Formula  System  Theory  Remark  Result
trivalent silicon center (three Si-Si back bonds) plus added oxygen near the (001) Si/HfO₂ boundary  distance from interface 2 0.7 Å, within Si, underside (001) face adjoining HfO₂  HSE06 hybrid DFT  one site in one model; the site was built around H, so may be tight; a lower structure may be missing; the passivant also bonds to other atoms; not checked against measurements  passivation reaction energy (negative if exothermic) exchanging atoms with O2 molecules (Fermi level at mid-gap of Si) -4.64 eV; passivation reaction energy (negative if exothermic) from H2O, releasing H2 (Fermi level at mid-gap of Si) -2.03 eV
N vacancy plus O close to the interface between SiO₂ and the (11̄00) face of GaN  distance from interface 1 into the GaN: 0.5 Å  HSE06 hybrid DFT  one site in one model; the defect moves or rebonds away from this site; includes a wider rearrangement of the stack; not checked against measurements  passivation reaction energy (negative if exothermic) exchanging atoms with O2 molecules (Fermi level at mid-gap of GaN) -4.35 eV; passivation reaction energy (negative if exothermic) from H2O, releasing H2 (Fermi level at mid-gap of GaN) -1.73 eV